Simulation summary

Q: What does r2SCAN meta-GGA give for tetragonal Cu2HgO (I4_1/amd)?
A: The density-of-states mass of conduction electrons is 1.3 m_e, the effective DOS Nc (T = 300 K) is 3.8e+19 per cm³, the spacing of the two lowest CBs is 0.64 eV, the valence-band hole effective mass is 1.5 m_e, the mdh* is 4.9 m_e and the NV (300 K) is 2.7e+20 per cm³.

Task: estimate the r2SCAN meta-GGA result for tetragonal Hf8Pd3Zn (P4/mmm).
Answer: imaginary dielectric function ε2 (interband only) at 3 eV 17 and imaginary dielectric function ε2 (interband only) at 5 eV 11

Task: estimate the r2SCAN meta-GGA result for orthorhombic La4PdGe (Pmmn).
Answer: magnitude of the Ge quadrupole coupling constant 18.3 MHz and position of the highest-frequency peak in the germanium NQR spectrum 2.88 MHz

Q: What does r2SCAN meta-GGA give for cubic La4Rh7As6 (Im-3m)?
A: The imaginary dielectric function ε2 (interband only) at 0.5 eV is 57, the imaginary dielectric function ε2 (interband only) at 0.75 eV is 53, the imaginary dielectric function ε2 (interband only) at 1 eV is 36, the imaginary dielectric function ε2 (interband only) at 1.25 eV is 20, the imaginary dielectric function ε2 (interband only) at 1.5 eV is 20 and the imaginary dielectric function ε2 (interband only) at 2 eV is 15.

Q: What does r2SCAN meta-GGA give for CaScPd2As2 (P63/mmc)?
A: The electronic DOS at the Fermi energy is 0.30 per eV per atom.

Q: What does HSE06 hybrid DFT give for rhombohedral AuCrTe2 (R-3m)?
A: The theoretical energy band gap is 0.41 eV.

Task: estimate the r2SCAN meta-GGA result for CaYCu4Si4 (P4/mmm).
Answer: real dielectric function ε1(633 nm) 1.2 and imaginary part of the relative permittivity at 633 nm 14

Q: What does r2SCAN shifted to the HSE06 gap give for tetragonal Fe2Si3 (P-4c2)?
A: The theoretical offset of the absorption onset above the band gap is 0.81 eV, the direct absorption edge (α = 10 μm⁻¹) is 1.89 eV, the 589 nm absorption coefficient due to k-conserving transitions is 28 per μm and the limiting efficiency of a 0.5-micrometre-thick solar cell based on the direct absorption spectrum is 10.7 %.

Task: estimate the r2SCAN meta-GGA result for Sc2Ru3Ga5 (C2/c).
Answer: zz component of the Sc electric-field-gradient tensor in its principal axis system 3.26 ×10²¹ V/m², Sc quadrupolar asymmetry parameter ηQ 0.64, magnitude of the Sc quadrupole coupling constant 17.4 MHz and position of the highest-frequency peak in the scandium NQR spectrum 3.56 MHz

Q: What does r2SCAN meta-GGA give for tetragonal V7Ga (I4/mmm)?
A: The mean atoms-in-molecules (AIM) basin volume for V is 13.1 Å³ and the mean atoms-in-molecules (AIM) basin volume for Ga is 17.8 Å³.

Task: estimate the r2SCAN meta-GGA result for cubic Sc12Fe6Ga (Im-3).
Answer: plasma frequency 1.68 eV, rms Fermi velocity ⟨v_F²⟩^(1/2) 1.51 ×10⁵ m/s, ρλ 28.6 ×10⁻¹⁶ Ω m² and degree of spin polarization of the current 15 %

Q: What does r2SCAN meta-GGA give for cubic VMnFe2 (F-43m)?
A: The imaginary dielectric function ε2 (interband only) at 0.5 eV is 50, the imaginary dielectric function ε2 (interband only) at 0.75 eV is 45, the imaginary dielectric function ε2 (interband only) at 1 eV is 34, the imaginary dielectric function ε2 (interband only) at 1.25 eV is 29, the imaginary dielectric function ε2 (interband only) at 1.5 eV is 29 and the imaginary dielectric function ε2 (interband only) at 2 eV is 29.